DFT results

## tetragonal CaZnSi<sub>2</sub>N<sub>4</sub> (space group I-4, No. 82)
DFT (r2SCAN) results
formation energy from the elements: -1.15 eV/atom

## orthorhombic Y<sub>2</sub>AlSi<sub>2</sub> (space group Immm, No. 71), +1% equibiaxial strain in (001)
DFT (PBEsol) results
theoretical E<sub>gap</sub>: 0.00 eV

## orthorhombic Ba<sub>2</sub>AlSi<sub>3</sub> (space group Imm2, No. 44)
PBEsol+SOC results
near-Fermi-level density of states (DOS, window half-width ≈ 0.2 eV): 0.543 states/eV per atom

## triclinic HfSnPtSeS<sub>5</sub> (space group P1, No. 1)
rVV10 results
theoretical E<sub>gap</sub>: 0.84 eV